Simulation summary

Mn2FeGe [P4/mmm] was studied in r2SCAN, where its largest site-resolved magnetic moment equals 3.41 μ_B, its saturation magnetisation μ_0M_s equals 0.00 T, its absolute value of the spin polarization at EF equals 0.00 % and its FM stabilisation energy against the most favourable competing order equals -31 meV per magnetic atom.
Pd3BaSi5 [C2/m] was studied in r2SCAN, where its mass per unit volume equals 5.69 g/cc, its energy relative to competing phases equals 36 meV atom⁻¹, its E_coh per atom equals 4.69 eV atom⁻¹ and its DOS(EF) equals 0.28 per eV per atom.
Within r2SCAN, a (112)-oriented surface of Zr5Mg2O12 [P-1] is found to have an ionization energy of 6.9 eV.
CaMnO3 [Pnma] (start: r²SCAN) was studied in DFT (r2SCAN), where its band gap of the r2SCAN starting point for G0W0 equals 1.36 eV.
LaFeSnO5 [C2/m] was studied in r2SCAN+U+rVV10, where its largest site-resolved magnetic moment equals 3.98 μ_B, its saturation magnetisation μ_0M_s equals 0.00 T and its FM stabilisation energy against the most favourable competing order equals -126 meV per magnetic atom.
Within r2SCAN, NaRh2NbO6 [R3] is found to have a V/N of 11 Å³ per atom.
Within HSE06, Rb4PtC2I2 [C2/m] is found to have a computed smallest direct gap of 1.76 eV.
Within r2SCAN+rVV10, ScVWO7 [P21/c] is found to have a mass per unit volume of 5.21 g/cc, an energy relative to competing phases of 34 meV atom⁻¹ and an E_coh per atom of 6.56 eV atom⁻¹.